Computed values

FeGa3 (P42/mnm) by r2SCAN shifted to the HSE06 gap => computed excess of the optical onset over the energy gap 0.62 eV, lowest photon energy with direct absorption coefficient α_dir ≥ 10 μm⁻¹ 1.68 eV, α_direct at λ = 589 nm 21 per μm, limiting efficiency of a 0.5-micrometre-thick solar cell based on the direct absorption spectrum 15.9 %
Hf2Mn3Al (R-3m) by DFT-r2SCAN => net spin moment 0.00 μ_B/atom
CaPbO3 (Pnma) by DFT-r2SCAN => closest Pb–O contact distance 2.17 Å, closest Ca–O contact distance 2.33 Å
C11H8BrN3O (P-1) by r2SCAN+rVV10 => Br quadrupolar coupling constant CQ (absolute value) 551 MHz, highest pure quadrupole resonance frequency of bromine 276 MHz
TiNb3V8 (P3m1) by DFT-r2SCAN => computed bandgap energy 0.00 eV
Mg3AlSn2 (Cmmm), 119Sn Mössbauer spectrum by DFT-r2SCAN => tin isomer shift referenced to SnO2 or CaSnO3 2.29 mm/s, Sn quadrupole splitting 0.90 mm/s, EFG tensor eigenvalue Vzz for Sn -10.5 ×10²¹ V/m², asymmetry parameter of the electric field gradient at Sn 0.40
LiPd5Tl2 (I4/mmm) by DFT-r2SCAN => reflectivity for light of wavelength 450 nm 58 %, reflectivity for light of wavelength 550 nm 61 %, reflectivity for light of wavelength 633 nm 66 %, reflectivity for light of wavelength 650 nm 68 %
Sr3Pd7Al2 (R-3m) by DFT-r2SCAN => closest Pd–Al contact distance 2.49 Å, nearest-neighbour spacing d(Pd–Pd) 2.81 Å, closest Sr–Al contact distance 3.28 Å, closest Sr–Pd contact distance 3.28 Å
CaPdAlGe2 (I-4m2) by DFT-r2SCAN => density of electronic states at εF 0.21 per eV per atom
MgZn2-type TbRe2 by DFT-r2SCAN => product of resistivity and electron mean free path along the least favourable axis 15.0 ×10⁻¹⁶ Ω m²
AlP3N3HBr4Cl6 (P-1) by r2SCAN+rVV10 => elastic constant C11 15.8 GPa, elastic constant C12 7.0 GPa, elastic constant C13 3.1 GPa, elastic constant C22 17.9 GPa, elastic constant C23 6.2 GPa, elastic constant C33 16.7 GPa
Cs4Ni3F10 (Cmce) by r2SCAN+U => compression modulus 40 GPa
PaFe4P12 (Im-3) by DFT-r2SCAN => mean atoms-in-molecules (AIM) basin volume for Pa 18.2 Å3, mean atoms-in-molecules (AIM) basin volume for Fe 9.8 Å3, mean atoms-in-molecules (AIM) basin volume for P 14.6 Å3
Zr2CuB2 (Cmmm) by DFT-r2SCAN => density of electronic states at εF 0.44 per eV per atom
Ba2BiS3 (Immm) by r2SCAN+rVV10 => reflection dip wavelength λ_dip 430 nm, reflectance R(λ_dip) 21 %
MgIn2Po4 (I-42m) by r2SCAN+rVV10 => electron effective mass in the ab plane 0.042 m₀, electron effective mass me* along the c direction 0.10 m₀